Computed values

* rock-salt PbSe (Fm-3m), As incorporated on the Se sublattice: HSE06 (0/-) defect level above the top of the valence band 0.00 eV, (0/-) defect level below the bottom of the conduction band 0.72 eV
* In2Ta3Cl9 (C2/m), Ta vacancy, on the 8j site with fractional coordinates 0.13, 0.4, 0.14: r2SCAN+rVV10 with HSE06 band edges (remark: further charges may be stable) zero-phonon line energy E_ZPL for capture of an electron by the defect with charge -1 1.06 eV, dFC (electron capture, initial charge state -1) 0.36 eV, mean phonon energy of the q → q − 1 electron-capture transition with q = -1 29 meV, Huang–Rhys factor (lower bound) for electron capture in the -1 charge state 12.5, classical electron capture barrier for charge state -1 0.34 eV, photoluminescence peak energy for radiative recombination of a conduction-band electron with the defect in charge state -1 0.70 eV
* alpha-SrCr2O4, (2 0 1) facet, outermost layer Sr (out of SrO8), subsurface 8 O (out of SrO8) and Sr2Cr8: r2SCAN+U surface energy σ 1.36 J/m2
* HfZrO4 (Pc), W-Si pair (W_Hf–Si_Hf), ordered alloy: HSE06 (0/-) defect level above the top of the valence band 4.41 eV, (0/-) defect level below the bottom of the conduction band 1.18 eV
* BiInS3 (P2_1/m), S self-interstitial, in the growth limit that most favours this defect: r2SCAN+rVV10 with HSE06 band edges (remark: further charges may be stable) formation energy with the Fermi level at midgap 0.99 eV
* chalcopyrite ZnSiP2, Cr incorporated on the Zn sublattice: r2SCAN with HSE06 band edges (+/0) defect level above the top of the valence band 0.63 eV, (+/0) defect level below the bottom of the conduction band 1.36 eV, (0/-) defect level above the top of the valence band 1.44 eV, (0/-) defect level below the bottom of the conduction band 0.55 eV
* Lu6Ge4O17 (P2/c), (10-1) surface, ending in O over Ge and Lu: r2SCAN shift of the outer O atoms toward the vacuum, relative to the slab midplane 0.66 Å
* Sr2GaWO6 (P21/c), (011) surface, ending in half a plane of Ga over SrO2, from the bulk band edges: r2SCAN+U VBM depth below vacuum 3.95 eV
* zinc-blende BeSe (F-43m), Cu incorporated on the Be sublattice: r2SCAN with HSE06 band edges (remark: further charges may be stable) zero-phonon line energy E_ZPL for capture of an electron by the defect with charge 0 1.84 eV, dFC (electron capture, initial charge state 0) 0.21 eV, mean phonon energy of the q → q − 1 electron-capture transition with q = 0 61 meV, Huang–Rhys factor (lower bound) for electron capture in the 0 charge state 3.5, classical electron capture barrier for charge state 0 3.10 eV, photoluminescence peak energy for radiative recombination of a conduction-band electron with the defect in charge state 0 1.63 eV
* BaSi7P10 (P1), P vacancy, Wyckoff site 1a, x = 0.54, y = 0.17, z = 0.91: r2SCAN with HSE06 band edges emission linewidth at room temperature for hole capture by the 0 charge state 0.27 eV
* o-HfO2 (Pca2_1), As incorporated on the Hf sublattice: r2SCAN with HSE06 band edges emission FWHM at room temperature for electron capture in charge state +1 0.90 eV
* CuAu-ordered InAlAs2, As self-interstitial, in the growth limit that most favours this defect: r2SCAN+rVV10 with HSE06 band edges formation energy with the Fermi level at midgap 3.08 eV